{"compound": "densified amorphous SiO2", "system": "one CH4 molecule, at one cell's lowest site, centred 2.45 Å from the nearest atom of the undisturbed glass, closest contact H to O 2.18 Å", "method": "PBE0-D3(BJ) on r2SCAN+rVV10 geometries", "remark": "not checked against measurements; the glass is a bond-switching model", "binding energy of the dissolved species in the host (free gas as zero, negative if bound) [eV]": 0.42}
{"compound": "amorphous mixed oxide of indium, gallium and zinc in the atomic proportions 2:1:2", "system": "O atom (bonded to 3 In and 1 Zn at 2.02 to 2.23 Å), pristine, quenched model 2", "method": "DFT (r2SCAN)", "remark": "such values missed their lab check; a learned potential made the glass", "oxygen-17 quadrupolar coupling C_Q [MHz]": -1.84, "electric-field-gradient (EFG) asymmetry η": 0.72}
{"compound": "gas-phase dissociative electron attachment e⁻ + 4-FC6H4NH2 → C6H5FN (SMILES [NH]c1ccc(F)cc1) + H⁻", "system": "parent molecule: 4-fluoroaniline", "method": "PBE0-D3(BJ)//ωB97X-D3(BJ)", "remark": "not checked against measurements", "minimum energy thermochemically required for the reaction at 0 K [eV]": 3.13}
{"compound": "neutral Zr atom interacting with a neutral Re atom in vacuum", "system": "lowest-lying state found, taken as positive with the positive pole at Re", "method": "scalar-relativistic r2SCAN", "dipole moment μ at an interatomic distance of 0.35 Å [D]": -1.63, "dipole moment μ at an interatomic distance of 0.4 Å [D]": -3.05, "dipole moment μ at an interatomic distance of 0.45 Å [D]": -3.91, "dipole moment μ at an interatomic distance of 0.5 Å [D]": -1.00, "dipole moment μ at an interatomic distance of 0.6 Å [D]": -2.71, "dipole moment μ at an interatomic distance of 0.7 Å [D]": -4.92}
{"compound": "CuBr2", "space_group": "C2/m", "method": "rev-vdW-DF2", "remark": "not checked against measurements; has imaginary modes; open d shells are described poorly without a U", "ΔH_f(298 K) from Cu(s) and Br2(g, 1 bar), harmonic approximation [eV per atom]": -0.496}
{"compound": "gas-phase reaction ZrF4(NCMe) → ZrF4 + MeCN", "system": "NCMe: acetonitrile", "method": "ωB97M-V//PBE0-D3(BJ)", "remark": "not checked against measurements", "bond dissociation enthalpy at 298 K [kJ mol⁻¹]": 71.1, "G(products) − G(reactants) at 298 K and 1 bar [kJ mol⁻¹]": 34, "G(products) − G(reactants) at 500 K and 1 bar [kJ mol⁻¹]": 5, "G(products) − G(reactants) at 700 K and 1 bar [kJ mol⁻¹]": -22}
{"compound": "gas-phase dissociative electron attachment e⁻ + GaH2(OiPr) → GaH(OiPr)⁻ + H", "method": "CCSD(T)//ωB97X-D3(BJ)", "remark": "not checked against measurements", "minimum energy thermochemically required for the reaction at 0 K [eV]": 1.80}
{"compound": "gas-phase dissociative electron attachment e⁻ + PtHMe3 → PtMe3⁻ + H", "method": "CCSD(T)//ωB97X-D3(BJ)", "remark": "not checked against measurements", "minimum energy thermochemically required for the reaction at 0 K [eV]": 0.30}
{"compound": "surface reaction CH3C(CH2)NCHC* → CH2C(CH2)NCHC* + H* on the Ni-terminated δ-Ni2Si(100) surface (axes b < a < c)", "method": "rev-vdW-DF2", "remark": "the surface itself rearranges", "C-H separation at the saddle point for the dissociating bond [angstrom]": 1.64, "transition-state imaginary-mode wavenumber with immobile slab atoms, sign dropped [1/cm]": 931, "total net Bader charge of the adsorbed species in the TS geometry [e]": -1.70, "change in forward activation energy on including zero-point energy [eV]": -0.15}
{"compound": "gas-phase reaction Cr(iPr-fmd)3 → Cr(iPr-fmd)2 + iPr-fmd", "system": "iPr-fmd: N,N'-diisopropylformamidinato", "method": "a collision-limit estimate on r2SCAN-D4//PBE0-D3(BJ)", "remark": "not checked against measurements", "upper limit of log10 k∞ (k∞ in s⁻¹) at 200 °C": -10.1, "upper limit of log10 k∞ (k∞ in s⁻¹) at 300 °C": -4.5, "upper limit of log10 k∞ (k∞ in s⁻¹) at 400 °C": -0.5}
{"compound": "glassy InGaZnO4", "system": "Zn atom (bonded to 4 O; 2.33 Å from the defect) at interstitial H (charge -1; as H on metal; nearest metals Ga at 1.8 Å, In at 2.0 Å, Zn at 2.3 Å, Ga at 2.9 Å and In at 3.2 Å)", "method": "DFT (r2SCAN)", "remark": "such values missed their lab check; a learned potential made the glass; usually not the lowest form at this charge; includes a lasting rearrangement of the glass", "C_Q(⁶⁷Zn) [MHz]": -17.4, "electric-field-gradient (EFG) asymmetry η": 0.40}
{"compound": "BN", "space_group": "F-43m", "system": "O(i) defect, 1 × 10²⁰ cm⁻³ defects in the +1 charge state, 1 unpaired electron each, excluding scattering by free carriers", "method": "r2SCAN + T-matrix and Boltzmann transport", "remark": "this method missed its lab check on dopants that give free carriers; the defect's scattering is probably a little low; leaves out scattering by the defect's spin or reorientation", "lattice thermal conductivity at room temperature with defect scattering from force-constant changes only (defect mass neglected) [W/(m·K)]": 505}
{"compound": "amorphous mixed oxide of indium, gallium and zinc in the atomic proportions 1:1:2", "system": "Zn atom (neighbours O at 2.01, 2.03 and 2.07 Å; H at 1.65 Å; nearest metal Zn at 2.63 Å; 1.65 Å from the defect) at an O vacancy holding one H (charge -1; as H on metal; the missing O was bonded to 1 In and 2 Zn; nearest metals Zn at 1.9 Å, Zn at 2.3 Å, Zn at 2.9 Å, In at 2.9 Å and Zn at 3.3 Å)", "method": "DFT (r2SCAN)", "remark": "not checked against measurements; a learned potential made the glass; it may ionize in a larger cell; metals trap two of the electrons, and in HSE06 such forms are almost never as stable as charge +1; includes a lasting rearrangement of the glass; without the cell's charged background, about 0.2 eV higher per unit of positive charge; with the core hole its sign may differ", "initial-state contribution to the Zn 1s binding energy shift from the average over Zn atoms in the defect-free film [eV]": 0.81, "initial-state contribution to the Zn 1s binding energy shift, referenced to the same atom with no defect present [eV]": 0.80}
{"compound": "free-standing α-Al2O3(01-12) slab (corundum, R-3c) with 8 cation layers", "system": "indexing cell 4.8 Å × 4.8 Å × 13.0 Å, O-to-NH substitution density of 1 per 24 Å² per side", "method": "r2SCAN+rVV10", "remark": "not checked against measurements; sensitive to the arrangement of H; the k-mesh can miss a band edge", "E_ea relative to the bulk conduction-band edge (mean of both sides) [eV]": -0.24}
{"compound": "O on an outer site of S in free-standing monolayer TiS3", "method": "hybrid DFT (HSE06)", "stable charge state at midgap Fermi level [e]": 0.00, "only stable charge state q [e]": 0.00}
{"compound": "gas-phase ion-pair formation e⁻ + HfCp(OMe)3 → HfCp(OMe)2⁺ + OCH3⁻ + e⁻", "method": "PBE0-D3(BJ)//ωB97X-D3(BJ)", "remark": "not checked against measurements", "minimum energy thermochemically required for the reaction at 0 K [eV]": 8.92}
{"compound": "amorphous oxide of Ga and Zn in the atomic ratio 5:1", "system": "O atom (bonded to 2 Ga and 1 Zn; 3.67 Å from the defect) at an O vacancy (charge +2; the missing O was bonded to 4 Ga; nearest metals Ga at 1.9 Å, Ga at 2.1 Å, Ga at 2.2 Å, Ga at 2.4 Å and Ga at 3.6 Å)", "method": "LAK on r2SCAN geometries", "remark": "such values missed their lab check; a learned potential made the glass", "oxygen-17 quadrupolar coupling C_Q [MHz]": 5.30}
{"compound": "a-SiO2 with OH:Si = 1:6 (Si36O75H6 cell)", "system": "one N2 molecule, lowest-energy site in one cell, centered 3.17 Å from the nearest atom of the pristine glass, shortest contact N–O 3.05 Å", "method": "r2SCAN+rVV10", "remark": "not checked against measurements; the glass is a bond-switching model", "binding energy of the dissolved species in the host (free gas as zero, negative if bound) [eV]": -0.30, "ZPE correction to the solution energy [eV]": 0.03}
{"compound": "reaction Ta((CH3)3CN)(N(CH3)2)2(NH2)* → Ta((CH3)3CN)(HN(CH3)2)(N(CH3)2)(NH)* on N-terminated ε-TaN(10-11)", "method": "r2SCAN+rVV10//rev-vdW-DF2", "remark": "this method puts whole depositions too far uphill", "reaction energy relative to isolated adsorbed species, without coadsorbate interactions [eV]": -0.29}
{"compound": "*TaF5 + *SiI3 → *TaF4 + *SiFI3 on Si-terminated TaSi2(10-12)", "method": "optB88-vdW//rev-vdW-DF2", "remark": "this method puts whole depositions too far uphill", "reaction energy relative to isolated adsorbed species, without coadsorbate interactions [eV]": 0.49}
{"compound": "the gas-phase reaction TiI4 + HF → TiFI3 + HI", "method": "ωB97M(2)//PBE0-D3(BJ)", "remark": "not checked against measurements; the barrier from the reactants' complex may be much higher", "single-step enthalpy barrier at 298 K from separated reactants [kJ mol⁻¹]": 50.3}
{"compound": "bare Mo(110)", "system": "reaction C3H7Si* → C3H7* + Si* at a full inhibitor layer of trichloro(propyl)silane (bound by Si(nPr)Cl3 → SiC3H7* + 3 Cl*; 2.0 per nm²), 1.54 nm² cell", "method": "optB88-vdW//r2SCAN+rVV10", "remark": "r2SCAN+rVV10 missed its lab check on layers' densities and losses; other bonds change too", "reaction barrier [eV]": 1.86}
{"compound": "gaseous Si(NMe2)3(O2CH)", "method": "PBE0-D3(BJ)", "molecular dipole moment [D]": 2.10, "HOMO level [eV]": -6.37, "calculated frontier orbital energy gap [eV]": 6.11, "ZPVE [kJ mol⁻¹]": 719.9, "standard-state entropy at 298 K [J/(mol K)]": 562, "harmonic wavenumber of the most intense infrared absorption [1/cm]": 1274}
{"compound": "bare Cu(111)", "system": "ordered monolayer of the phosphonic acid C10H6F17O3P (R-PO(OH)2 → RPO3H* + ½ H2, R = 1H,1H,2H,2H-perfluorodecyl), 3.64 molecules per nm², 2 per cell", "method": "optB88-vdW on rev-vdW-DF2 geometries", "remark": "this kind of calculation missed its lab check; such changes were mostly too negative; noisy by about 0.05 eV", "WF shift vs. uncoated substrate [eV]": 0.55}